* Mn₂CoAl (space group F4̄3m): MS-B86bl maximum site-projected spin moment 3.559 μB